| Formula | Symmetry | Case | Theory | Remark | Result |
|---|---|---|---|---|---|
| BaMnP2S8 | P-3, trigonal | - | hybrid DFT (HSE06) | - | computed E_LUMO − E_HOMO 0.519 eV; maximum spin magnetic moment on a single atom 3.677 μ_B |
| Rh2Zn | I4/mmm, tetragonal | - | DFT-PBEsol | - | DOS within ~0.4 eV of E_F 1.157 states/eV per atom |
| FeCo4Pt6Cu | Pmm2, orthorhombic | - | DFT (r2SCAN) | - | V/N 13.5 Å³ per atom |
| Mo3ReS7Te | Pm, monoclinic | neutral point defect V_S (site 2 of 7), 24-atom simulation cell | vdW-DF-C09 | - | DOS within ~0.4 eV of E_F 0.394 states/eV per atom; total magnetic moment per cell 0.002 μ_B; maximum spin magnetic moment on a single atom 0.001 μ_B |
| PdAuBi4 | P21/c, monoclinic | - | r2SCAN-L | - | computed energy gap 0.00 eV |
| WCr4Al | F-43m, cubic | neutral point defect V_W, 24-atom simulation cell | hybrid DFT (HSE06) | - | DOS within ~0.4 eV of E_F 0.524 states/eV per atom |
| LaMn12 | I4/mmm | - | PBEsol+DMFT | - | maximum dynamically screened moment of a d shell in the paramagnetic state 2.409 μ_B; highest instantaneous on-site magnetic moment of the d electrons 2.979 μ_B |
| ordered Hf0.6Ti0.4S0.8Se1.2 | - | vanadium replacing titanium (next to 1 S and 5 Se) in a sheet, 1-in-4 replacement | DFT (r2SCAN) | - | WF 5.90 eV |
| ordered In0.6Al0.4P0.2Sb0.8 | Cm, monoclinic | - | MS-PBEl | doubtful: it includes the strain energy of another functional's geometry | ΔE_f -0.17 eV atom⁻¹ |
| CaAuAs | P63mc, hexagonal | - | PET-OMAD-S (machine-learned potential) | - | frequency of the lowest Γ-point optical mode (negative values denote imaginary frequencies) 29.39 cm⁻¹ |
| ordered Hf0.5Zr0.5Se1.5Te0.5 | P-3m1, trigonal | point defect P_Se (site 1 of 3), 1-in-18 replacement | r2SCAN+D3(BJ) | - | unit cell dimension a 3.811 Å; length of lattice vector c 25.05 Å; doped-site bond distance d_avg, averaged over the 3 nearest neighbours 2.536 Å; volume change per atom -1.653 % |
| FePt2Ga (1 0 0) surface | I4/mmm, tetragonal | 7.8 Å thick film | hybrid DFT (HSE06) | doubtful: the cells may be in different spin or electronic states, so their differences needn't come from the stated change | WF 4.53 eV |
| Tl2RuCl2Br4 | C2/m | - | DFT-PBEsol | - | V/N 27.0 Å³ per atom |
| Ba8Bi5Se | I-4, tetragonal | neutral point defect V_Bi (site 2 of 2), 28-atom simulation cell, with respect to the elemental phases | optB88-vdW | doubtful: it includes the strain energy of another functional's geometry | formation energy E_f 1.81 eV |
| Ca2PtAu | P4/mmm | (110) surface, 9.9 Å film | HSE03 | - | computed energy gap 0.00 eV |
| Y3AlN | Cmcm, orthorhombic | - | DFT (r2SCAN) | - | unit cell dimension a 3.600 Å; b-axis length 12.72 Å; length of lattice vector c 9.642 Å |